Relaxed structures from a DFT study of interstitial O near the interface of monoclinic HfO2(001) on amorphous SiO2

They can include metastable forms and reference structures, such as a clean host or a free molecule. Learned potentials proposed many of the starting structures, and made any amorphous part.

A periodic cell (Hf50O179Si39, charge +1, net moment 1 μB), relaxed in r2SCAN:
268
Lattice="11.4649 0 0 0.1224 11.5557 0 0 0 26.6217" pbc="T T T"
O 0.54 4.085 0.041
O 10.502 1.842 0.089
O 2.895 8.644 0.086
O 7.95 8.848 0.118
O 3.462 11.322 0.093
O 1.185 6.737 0.2
O 6.144 4.168 0.298
O 2.788 2.296 0.507
O 9.659 5.3 0.539
O 0.602 9.315 0.502
O 7.463 0.271 0.598
Hf 5.694 11.411 0.671
O 5.472 7.017 0.769
Hf 3.559 6.784 0.942
Hf 10.01 9.023 0.964
Hf 0.789 2.243 1.203
Hf 7.758 4.504 1.226
Hf 9.132 0.798 1.38
Hf 4.725 3.193 1.374
Hf 2.426 10.095 1.54
Hf 0.142 5.594 1.568
O 3.61 4.901 1.748
Hf 6.835 8.004 1.68
O 1.204 0.316 1.764
O 8.317 2.702 1.8
O 5.875 9.748 1.907
O 10.644 7.366 2.006
O 5.48 1.452 2.361
O 10.14 10.701 2.392
O 0.919 3.785 2.53
O 7.757 6.174 2.461
O 3.308 8.362 2.572
O 10.829 1.757 2.731
O 8.627 8.682 2.73
O 6.304 4.028 2.82
O 1.681 6.285 2.822
O 3.861 10.965 2.794
O 3.549 2.856 3.23
O 10.336 5.131 3.233
O 8.142 0.562 3.259
O 1.251 9.735 3.26
O 5.913 7.597 3.515
Hf 0.235 0.003 3.621
Hf 7.149 2.297 3.674
Hf 2.629 4.625 3.681
Hf 9.505 6.984 3.706
Hf 4.859 9.363 3.762
Hf 3.99 1.055 4.018
Hf 10.867 3.375 4.128
Hf 1.781 7.941 4.122
Hf 8.686 10.319 4.079
Hf 6.325 5.692 4.162
O 1.946 0.789 4.406
O 8.868 3.03 4.507
O 4.326 5.402 4.468
O 6.682 10.054 4.484
O 11.23 7.573 4.574
O 5.868 1.325 5.033
O 10.566 10.571 5.041
O 1.315 3.638 5.092
O 8.232 5.937 5.118
O 3.651 8.259 5.165
O 11.164 1.485 5.326
O 6.612 3.785 5.384
O 2.068 6.081 5.416
O 8.955 8.408 5.398
O 4.4 10.733 5.376
O 3.595 2.05 5.9
O 1.364 8.989 5.925
O 8.309 11.408 5.884
O 10.505 4.384 5.953
O 5.96 6.558 6.06
Hf 1.615 1.743 6.273
Hf 8.493 4.06 6.333
Hf 6.325 10.969 6.328
Hf 3.931 6.357 6.37
Hf 10.858 8.616 6.354
Hf 9.97 0.465 6.637
Hf 5.305 2.768 6.693
Hf 3.112 9.662 6.738
Hf 0.791 5.051 6.77
Hf 7.7 7.331 6.778
O 2.122 11.448 7.043
O 4.337 4.532 7.136
O 6.635 9.059 7.071
O 8.953 2.243 7.167
O 11.339 6.842 7.236
O 6.211 1.112 7.659
O 1.649 3.335 7.713
O 10.803 10.299 7.663
O 8.576 5.638 7.781
O 3.988 7.956 7.773
O 0.064 1.28 7.948
O 6.975 3.691 8
O 9.369 8.117 8.047
O 4.792 10.533 7.954
O 2.434 5.911 8.055
O 8.046 10.675 8.154
O 4.27 2.438 8.545
O 1.991 9.293 8.512
O 8.771 0.143 8.593
O 11.147 4.671 8.61
O 6.646 7.035 8.677
Hf 7.798 2.036 8.924
Hf 5.617 8.786 8.937
Hf 1.073 11.102 8.875
Hf 3.31 4.206 8.985
Hf 10.245 6.449 9.058
Hf 4.686 0.61 9.29
Hf 0.145 2.869 9.377
Hf 7.08 5.255 9.468
Hf 2.474 7.543 9.458
Hf 9.42 9.625 9.469
O 2.689 0.25 9.666
O 9.589 2.414 9.863
O 5.078 4.903 9.87
O 0.517 7.079 9.947
O 7.394 9.344 9.861
O 6.593 0.859 10.249
O 11.286 10.093 10.221
O 2.005 3.162 10.308
O 8.961 5.379 10.424
O 4.411 7.731 10.391
O 0.434 0.973 10.542
O 5.157 10.228 10.525
O 7.291 3.329 10.558
O 2.815 5.592 10.661
O 9.691 7.922 10.728
O 4.304 1.604 11.084
O 2.11 8.816 11.129
O 8.954 10.927 11.109
O 11.233 3.844 11.26
Hf 2.294 1.19 11.538
O 6.7 6.128 11.535
Hf 9.204 3.613 11.607
Hf 7.047 10.45 11.649
Hf 4.687 5.901 11.657
Hf 0.14 8.232 11.745
Hf 6.11 2.176 11.823
Hf 10.735 11.517 11.841
Hf 3.859 9.447 11.909
Hf 1.543 4.568 12.047
O 3.027 11.124 12.345
Hf 8.403 7.001 12.428
O 7.551 8.761 12.422
O 4.995 3.841 12.504
O 1.459 6.862 12.613
O 10.965 9.81 12.714
O 9.632 1.636 12.801
O 7.21 0.648 12.891
O 2.529 2.869 12.852
O 4.009 7.685 13.009
O 0.695 0.633 13.133
O 7.602 3.051 13.054
O 9.337 4.914 13.115
O 5.454 10.488 13.108
O 10.474 7.04 13.169
O 3.276 5.37 13.299
O 4.774 1.578 13.614
Si 3.981 3.085 13.564
Si 2.718 6.867 13.625
Si 8.248 1.688 13.665
O 0.46 4.747 13.664
Si 10.581 5.559 13.96
Si 5.025 0.03 14.267
O 1.591 9.81 14.264
O 8.068 6.911 14.384
Si 0.834 11.284 14.47
O 10.785 11.033 15.044
O 3.861 3.486 15.077
O 2.306 7.403 15.096
O 3.917 11.007 15.093
O 8.202 1.663 15.284
O 6.136 0.238 15.404
Si 1.593 8.794 15.55
O 8.942 9.127 15.525
O 10.404 5.388 15.557
O 1.526 0.419 15.707
Si 8.227 7.676 15.787
O 11.501 8.638 15.933
Si 10.334 9.783 15.994
Si 6.886 1.383 16.252
Si 2.894 11.124 16.326
O 5.997 2.741 16.422
O 6.764 7.854 16.419
Si 4.603 3.586 16.499
O 2.41 9.607 16.703
O 4.78 5.168 16.754
O 9.056 6.934 16.992
Si 10.27 5.873 17.097
O 3.544 2.985 17.546
O 10.218 10.336 17.489
O 3.427 0.334 17.571
O 0.183 6.576 17.57
O 7.201 0.789 17.718
O 4.574 7.718 17.661
Si 6.084 8.326 17.792
Si 4.22 6.15 17.926
O 6.323 9.913 17.861
O 2.643 5.978 18.125
O 10.019 4.715 18.242
Si 3.087 1.699 18.393
O 1.51 1.707 18.702
Si 7.034 11.082 18.728
Si 1.23 6.372 18.78
Si 10.069 10.586 19.067
O 5.016 5.656 19.242
O 6.668 7.709 19.187
O 10.749 0.374 19.446
O 8.473 10.685 19.378
O 1.375 7.729 19.625
O 3.987 1.731 19.715
Si 10.727 4.394 19.703
O 0.675 5.189 19.73
Si 0.389 1.473 19.854
O 10.768 9.375 19.891
O 5.946 11.371 19.884
O 11.022 2.841 19.986
Si 6.168 6.439 20.055
O 7.417 5.471 20.334
Si 0.749 8.927 20.484
O 1.828 10.147 20.454
Si 4.83 0.783 20.706
O 9.825 4.875 20.961
O 1.187 1.018 21.213
O 5.861 1.707 21.526
O 5.482 6.825 21.483
O 3.685 -0.001 21.581
Si 8.351 5.02 21.573
Si 2.201 11.253 21.596
O 5.237 4.193 21.976
O 0.561 8.485 22.038
O 7.768 3.596 22.153
Si 6.266 3.004 22.374
Si 5.045 5.697 22.558
O 8.311 6.184 22.726
O 1.711 10.618 23.03
O 3.551 5.827 23.097
Si 0.752 9.33 23.401
O 6.075 2.49 23.91
O 6.001 5.817 23.862
Si 7.391 6.589 24.013
O 10.778 9.792 23.956
O 10.139 0.692 24.317
O 7.116 8.154 24.273
O 11.255 2.978 24.4
O 1.706 4.704 24.354
O 8.281 10.408 24.499
O 3.544 1.422 24.582
Si 3.223 5.179 24.552
O 1.35 8.398 24.584
O 10.695 5.489 24.754
Si 9.812 10.759 24.794
Si 4.815 2.432 24.895
O 4.129 3.884 24.938
Si 0.333 4.358 25.05
Si 11.103 1.605 25.188
O 8.13 6.013 25.348
Si 7.279 9.408 25.297
O 1.136 1.063 25.666
O 3.467 6.224 25.706
O 5.944 10.188 25.725
Si 9.684 6.208 25.782
Si 2.77 1.088 25.969
O 10.142 7.718 26.006
Si 1.395 8.219 26.18
O 5.222 1.829 26.369
O 9.982 10.77 26.416

A periodic cell (Hf50O179Si39), relaxed in r2SCAN:
268
Lattice="11.4649 0 0 0.1224 11.5557 0 0 0 26.6217" pbc="T T T"
O 0.549 4.092 0.04
O 10.527 1.845 0.075
O 2.906 8.65 0.089
O 7.963 8.857 0.114
O 3.489 11.331 0.099
O 1.192 6.744 0.195
O 6.152 4.182 0.293
O 7.477 0.303 0.528
O 2.794 2.306 0.492
O 9.671 5.308 0.536
O 0.614 9.325 0.501
Hf 5.717 11.426 0.673
O 5.475 7.041 0.768
Hf 3.567 6.793 0.963
Hf 10.023 9.029 0.965
Hf 0.801 2.248 1.207
Hf 7.767 4.513 1.224
Hf 9.136 0.808 1.352
Hf 4.74 3.198 1.377
Hf 0.154 5.601 1.575
Hf 2.447 10.101 1.553
O 3.628 4.905 1.748
Hf 6.844 8.016 1.688
O 1.23 0.328 1.763
O 8.34 2.714 1.777
O 5.911 9.778 1.92
O 10.658 7.373 1.998
O 5.486 1.448 2.342
O 10.152 10.715 2.366
O 0.931 3.79 2.528
O 7.764 6.182 2.453
O 3.329 8.37 2.575
O 10.84 1.761 2.722
O 8.645 8.687 2.72
O 6.318 4.021 2.815
O 1.705 6.291 2.814
O 3.874 10.962 2.813
O 8.117 0.558 3.181
O 3.558 2.856 3.222
O 10.35 5.141 3.229
O 1.26 9.741 3.251
O 5.923 7.604 3.509
Hf 0.25 0.015 3.622
Hf 7.165 2.294 3.674
Hf 2.641 4.627 3.688
Hf 9.52 6.998 3.712
Hf 4.889 9.381 3.789
Hf 4.004 1.06 4.033
Hf 10.879 3.379 4.132
Hf 1.802 7.952 4.129
Hf 8.702 10.349 4.057
Hf 6.337 5.695 4.16
O 1.96 0.782 4.414
O 8.88 3.029 4.496
O 4.337 5.401 4.463
O 6.717 10.037 4.508
O 11.251 7.579 4.565
O 5.872 1.355 5.016
O 10.573 10.578 5.008
O 1.326 3.651 5.088
O 8.243 5.949 5.103
O 3.675 8.271 5.165
O 11.181 1.498 5.318
O 6.626 3.801 5.383
O 2.083 6.093 5.414
O 8.974 8.416 5.396
O 4.448 10.744 5.4
O 8.327 11.523 5.771
O 3.597 2.071 5.891
O 10.513 4.403 5.939
O 1.389 8.999 5.914
O 5.968 6.564 6.039
Hf 1.619 1.742 6.283
Hf 8.502 4.064 6.335
Hf 3.944 6.365 6.378
Hf 10.876 8.629 6.354
Hf 6.425 10.956 6.373
Hf 9.96 0.463 6.632
Hf 5.314 2.771 6.689
Hf 3.145 9.675 6.749
Hf 0.792 5.066 6.774
Hf 7.709 7.327 6.776
O 4.353 4.543 7.144
O 6.635 9.036 7.089
O 2.152 11.459 7.054
O 8.984 2.282 7.169
O 11.342 6.857 7.239
O 6.212 1.123 7.644
O 10.851 10.312 7.598
O 1.652 3.348 7.707
O 8.583 5.639 7.768
O 3.984 7.954 7.775
O 0.082 1.291 7.939
O 6.983 3.68 7.999
O 4.814 10.518 7.983
O 2.435 5.912 8.052
O 9.357 8.124 8.055
O 8.016 10.651 8.088
O 8.824 0.163 8.521
O 4.258 2.43 8.535
O 1.985 9.293 8.501
O 11.146 4.682 8.605
O 6.616 6.991 8.642
Hf 7.818 2.001 8.915
Hf 1.045 11.091 8.866
Hf 3.31 4.202 8.98
Hf 5.646 8.777 8.977
Hf 10.233 6.469 9.067
Hf 4.679 0.6 9.289
Hf 0.138 2.876 9.366
Hf 2.468 7.551 9.445
Hf 9.265 9.669 9.449
Hf 7.082 5.237 9.453
O 2.68 0.226 9.681
O 9.598 2.402 9.874
O 5.08 4.889 9.881
O 0.513 7.08 9.939
O 7.34 9.175 10.019
O 6.576 0.859 10.232
O 11.195 10.107 10.171
O 1.997 3.158 10.3
O 8.955 5.353 10.398
O 4.39 7.726 10.392
O 0.427 0.969 10.53
O 7.295 3.312 10.551
O 2.81 5.585 10.65
O 5.133 10.233 10.552
O 9.672 7.897 10.75
O 4.288 1.606 11.082
O 2.073 8.85 11.107
O 8.892 10.938 11.113
O 11.231 3.848 11.258
Hf 2.277 1.191 11.527
O 6.696 6.169 11.545
Hf 9.195 3.615 11.599
Hf 4.686 5.907 11.644
Hf 0.101 8.238 11.721
Hf 7.034 10.373 11.703
Hf 6.103 2.163 11.803
Hf 10.697 11.518 11.795
Hf 3.811 9.472 11.904
Hf 1.536 4.573 12.034
O 3.012 11.151 12.387
O 4.989 3.838 12.495
Hf 8.392 7.035 12.462
O 1.444 6.872 12.581
O 7.649 8.814 12.643
O 10.958 9.829 12.69
O 9.609 1.629 12.789
O 2.517 2.873 12.849
O 7.177 0.643 12.895
O 7.587 3.052 13.048
O 3.982 7.715 13.006
O 0.649 0.63 13.119
O 9.348 4.915 13.106
O 5.425 10.465 13.133
O 10.468 7.059 13.201
O 3.272 5.387 13.281
Si 3.976 3.081 13.548
O 4.757 1.574 13.616
Si 8.225 1.683 13.649
Si 2.698 6.878 13.6
O 0.468 4.767 13.666
Si 10.579 5.565 13.961
Si 4.999 0.028 14.267
O 1.561 9.797 14.252
O 8.072 6.836 14.43
Si 0.788 11.266 14.442
O 10.746 11.002 15.037
O 3.866 3.506 15.059
O 2.28 7.391 15.081
O 3.888 11.021 15.102
O 8.184 1.658 15.273
O 6.107 0.235 15.413
Si 1.568 8.781 15.534
O 10.405 5.372 15.563
O 8.918 9.091 15.566
O 1.474 0.401 15.692
Si 8.214 7.632 15.809
O 11.48 8.614 15.932
Si 10.314 9.758 15.996
Si 6.873 1.379 16.241
Si 2.847 11.119 16.314
O 5.986 2.738 16.429
O 6.75 7.821 16.439
Si 4.594 3.584 16.486
O 2.381 9.595 16.691
O 4.775 5.162 16.77
O 9.04 6.897 17.026
Si 10.264 5.848 17.1
O 3.522 2.975 17.52
O 10.226 10.323 17.492
O 3.365 0.321 17.575
O 0.172 6.56 17.581
O 7.202 0.786 17.708
O 4.557 7.718 17.674
Si 6.07 8.325 17.797
Si 4.212 6.147 17.934
O 6.315 9.912 17.854
O 2.636 5.967 18.134
O 10.025 4.683 18.246
Si 3.062 1.7 18.379
O 1.488 1.737 18.708
Si 7.032 11.081 18.715
Si 1.223 6.359 18.785
Si 10.067 10.579 19.065
O 6.651 7.725 19.201
O 5.007 5.664 19.256
O 10.743 0.371 19.446
O 8.468 10.68 19.371
O 1.366 7.718 19.629
O 3.976 1.73 19.693
Si 10.723 4.385 19.712
O 0.674 5.174 19.739
Si 0.377 1.473 19.862
O 10.765 9.375 19.903
O 5.947 11.38 19.873
O 11.003 2.833 20.021
Si 6.159 6.45 20.064
O 7.412 5.485 20.333
O 1.829 10.14 20.448
Si 0.748 8.921 20.486
Si 4.825 0.792 20.687
O 9.82 4.887 20.96
O 1.185 1.009 21.211
O 5.848 1.727 21.504
O 5.482 6.839 21.494
O 3.687 0.001 21.565
Si 8.346 5.03 21.572
Si 2.204 11.247 21.588
O 5.231 4.209 21.977
O 0.572 8.478 22.04
O 7.761 3.604 22.143
Si 6.258 3.014 22.365
Si 5.045 5.71 22.57
O 8.311 6.192 22.725
O 1.724 10.612 23.023
O 3.554 5.852 23.107
Si 0.761 9.328 23.402
O 6.075 2.491 23.896
O 6.009 5.821 23.867
O 10.782 9.796 23.937
Si 7.397 6.597 24.019
O 10.155 0.694 24.305
O 7.122 8.161 24.271
O 11.286 2.975 24.393
O 1.709 4.724 24.353
O 8.289 10.411 24.486
O 3.554 1.422 24.577
Si 3.226 5.194 24.561
O 1.36 8.406 24.587
O 10.694 5.482 24.748
Si 9.821 10.763 24.783
Si 4.819 2.44 24.89
O 4.133 3.891 24.914
Si 0.341 4.361 25.052
Si 11.129 1.6 25.18
O 8.141 6.02 25.347
Si 7.288 9.417 25.299
O 1.155 1.042 25.649
O 3.478 6.227 25.72
O 5.95 10.19 25.722
Si 9.696 6.214 25.782
Si 2.785 1.088 25.969
O 10.154 7.725 25.994
Si 1.406 8.227 26.187
O 5.23 1.845 26.361
O 9.996 10.771 26.399

A periodic cell (Hf50O179Si39), relaxed in r2SCAN:
268
Lattice="11.4649 0 0 0.1224 11.5557 0 0 0 26.6217" pbc="T T T"
O 0.537 4.085 0.038
O 10.49 1.847 0.064
O 2.881 8.665 0.098
O 7.943 8.861 0.124
O 3.467 11.337 0.091
O 1.181 6.745 0.197
O 6.178 4.167 0.326
O 7.45 0.307 0.462
O 2.783 2.308 0.511
O 9.646 5.283 0.541
O 0.58 9.319 0.504
Hf 5.682 11.416 0.655
O 5.456 7.046 0.757
Hf 3.549 6.797 0.96
Hf 10.001 9.012 0.985
Hf 0.78 2.248 1.213
Hf 9.125 0.758 1.293
Hf 7.778 4.461 1.28
Hf 4.72 3.199 1.389
Hf 0.151 5.594 1.575
Hf 2.399 10.115 1.562
Hf 6.825 8.003 1.691
O 1.179 0.319 1.764
O 8.299 2.621 1.835
O 3.62 4.914 1.754
O 5.876 9.763 1.902
O 10.639 7.362 2.001
O 5.434 1.458 2.345
O 10.1 10.722 2.388
O 0.931 3.795 2.53
O 7.75 6.161 2.467
O 3.288 8.366 2.573
O 10.838 1.789 2.706
O 8.628 8.662 2.74
O 6.309 4.013 2.845
O 1.686 6.291 2.816
O 3.843 10.965 2.792
O 7.739 0.284 2.945
O 3.543 2.866 3.243
O 10.363 5.139 3.231
O 1.227 9.745 3.273
O 5.888 7.582 3.501
Hf 0.163 0.019 3.644
Hf 7.146 2.299 3.711
Hf 2.615 4.628 3.703
Hf 9.5 6.958 3.713
Hf 4.829 9.355 3.759
O 8.688 0.808 3.966
Hf 3.96 1.055 4.03
Hf 10.854 3.366 4.148
Hf 1.767 7.943 4.133
Hf 6.316 5.689 4.184
Hf 8.659 10.218 4.199
O 1.911 0.795 4.396
O 8.827 3.249 4.449
O 4.321 5.398 4.476
O 6.644 9.991 4.512
O 11.224 7.558 4.57
O 5.882 1.282 5.035
O 1.307 3.633 5.1
O 8.215 5.946 5.136
O 10.579 10.507 5.08
O 3.648 8.242 5.166
O 11.113 1.466 5.324
O 6.579 3.759 5.392
O 2.058 6.073 5.418
O 8.944 8.381 5.375
O 4.353 10.72 5.355
O 3.591 2.023 5.912
O 1.366 8.95 5.939
O 10.503 4.356 5.992
O 5.952 6.559 6.074
O 8.281 11.073 6.114
Hf 1.574 1.726 6.276
Hf 8.476 4.061 6.349
Hf 6.256 10.925 6.342
Hf 3.92 6.346 6.387
Hf 10.855 8.615 6.358
Hf 9.893 0.389 6.725
Hf 5.312 2.732 6.726
Hf 0.777 5.054 6.798
Hf 7.69 7.332 6.812
Hf 3.102 9.644 6.755
O 2.122 11.436 7.04
O 8.899 2.188 7.064
O 4.349 4.513 7.138
O 6.647 9.062 7.112
O 11.311 6.843 7.242
O 6.205 1.029 7.673
O 1.65 3.335 7.715
O 10.886 10.256 7.673
O 8.577 5.641 7.789
O 3.992 7.94 7.782
O 0.083 1.284 7.94
O 7.008 3.622 8.003
O 9.341 8.187 8.036
O 4.768 10.508 7.95
O 2.441 5.905 8.052
O 2.006 9.295 8.525
O 8.885 0.109 8.585
O 4.279 2.419 8.556
O 11.166 4.707 8.644
O 6.669 7.018 8.714
Hf 7.903 1.864 8.906
Hf 1.079 11.107 8.884
Hf 3.318 4.196 8.985
Hf 5.656 8.784 8.964
Hf 10.227 6.507 9.078
Hf 4.698 0.586 9.302
Hf 0.162 2.885 9.374
Hf 9.384 9.821 9.371
Hf 7.097 5.186 9.454
Hf 2.49 7.545 9.466
O 2.699 0.247 9.674
O 7.385 9.552 9.709
O 9.628 2.478 9.836
O 5.088 4.878 9.87
O 0.525 7.098 9.928
O 11.267 10.112 10.226
O 6.593 0.828 10.261
O 2.026 3.159 10.312
O 8.962 5.383 10.429
O 4.425 7.714 10.41
O 0.445 0.984 10.547
O 7.329 3.279 10.548
O 5.128 10.217 10.527
O 2.822 5.587 10.649
O 9.684 7.918 10.731
O 4.315 1.599 11.089
O 2.112 8.828 11.124
O 8.968 10.923 11.166
O 11.255 3.845 11.274
Hf 2.305 1.196 11.537
O 6.707 6.085 11.538
Hf 9.217 3.613 11.6
Hf 4.702 5.902 11.646
Hf 7.054 10.444 11.608
Hf 0.115 8.241 11.72
Hf 6.13 2.18 11.807
Hf 10.752 11.512 11.845
Hf 3.852 9.452 11.92
Hf 1.554 4.574 12.046
O 7.499 8.725 12.349
Hf 8.411 7.006 12.37
O 3.027 11.133 12.365
O 5 3.833 12.502
O 1.461 6.868 12.586
O 11.007 9.818 12.734
O 9.636 1.643 12.792
O 7.208 0.652 12.889
O 2.533 2.87 12.858
O 4.007 7.7 13.025
O 0.7 0.652 13.147
O 7.604 3.058 13.06
O 9.352 4.915 13.109
O 5.462 10.486 13.1
O 10.482 7.052 13.166
O 3.282 5.38 13.289
O 4.772 1.57 13.627
Si 3.991 3.074 13.556
Si 2.712 6.873 13.608
Si 8.25 1.69 13.653
O 0.478 4.768 13.673
Si 10.588 5.572 13.947
Si 5.035 0.021 14.258
O 1.606 9.82 14.276
O 8.083 6.927 14.356
Si 0.845 11.29 14.47
O 3.874 3.499 15.066
O 2.289 7.395 15.086
O 3.941 10.985 15.104
O 10.799 11.045 15.06
O 8.209 1.661 15.278
O 6.144 0.229 15.403
O 10.409 5.393 15.55
Si 1.592 8.79 15.544
O 8.941 9.144 15.522
O 1.546 0.418 15.711
Si 8.228 7.684 15.754
O 11.499 8.639 15.93
Si 10.338 9.787 15.99
Si 6.894 1.377 16.24
Si 2.905 11.106 16.322
O 6.001 2.732 16.425
O 6.766 7.864 16.399
Si 4.607 3.577 16.489
O 2.41 9.593 16.707
O 4.786 5.156 16.767
O 9.048 6.943 16.975
Si 10.262 5.883 17.08
O 3.539 2.969 17.527
O 10.221 10.327 17.493
O 3.428 0.313 17.58
O 0.169 6.589 17.573
O 4.576 7.713 17.647
O 7.21 0.785 17.711
Si 6.086 8.324 17.772
Si 4.213 6.149 17.919
O 6.315 9.912 17.862
O 2.634 5.984 18.113
O 10.012 4.722 18.229
Si 3.083 1.687 18.379
O 1.505 1.7 18.691
Si 7.032 11.082 18.72
Si 1.223 6.377 18.771
Si 10.065 10.582 19.066
O 6.666 7.704 19.171
O 4.993 5.666 19.251
O 10.741 0.373 19.449
O 8.468 10.68 19.378
O 1.373 7.728 19.628
O 3.976 1.734 19.707
Si 10.719 4.397 19.687
O 0.668 5.191 19.722
Si 0.384 1.474 19.843
O 10.764 9.376 19.901
O 5.947 11.383 19.879
O 11.018 2.843 19.969
Si 6.158 6.444 20.047
O 7.404 5.47 20.321
Si 0.748 8.926 20.485
O 1.825 10.149 20.451
Si 4.824 0.79 20.697
O 9.814 4.873 20.945
O 1.183 1.022 21.204
O 5.847 1.721 21.518
O 5.482 6.839 21.478
O 3.681 0.003 21.573
Si 8.342 5.025 21.56
Si 2.196 11.258 21.59
O 5.224 4.208 21.97
O 0.567 8.484 22.04
O 7.755 3.605 22.145
Si 6.252 3.017 22.369
Si 5.04 5.713 22.556
O 8.307 6.195 22.704
O 1.704 10.624 23.024
O 3.55 5.852 23.1
Si 0.75 9.333 23.403
O 6.061 2.504 23.902
O 6.004 5.827 23.851
O 10.769 9.789 23.945
Si 7.396 6.598 24.003
O 10.148 0.69 24.304
O 7.122 8.161 24.267
O 11.27 2.983 24.386
O 1.707 4.72 24.354
O 8.276 10.411 24.494
O 3.531 1.449 24.579
Si 3.221 5.206 24.559
O 1.346 8.411 24.59
O 10.692 5.489 24.758
Si 9.808 10.761 24.783
Si 4.805 2.455 24.896
O 4.135 3.913 24.937
Si 0.335 4.363 25.051
Si 11.112 1.609 25.174
O 8.134 6.012 25.326
Si 7.273 9.412 25.301
O 1.137 1.063 25.661
O 3.459 6.251 25.709
O 5.925 10.177 25.711
Si 9.675 6.2 25.79
Si 2.771 1.104 25.975
O 10.125 7.713 26.015
Si 1.389 8.23 26.19
O 5.209 1.851 26.364
O 9.978 10.774 26.406
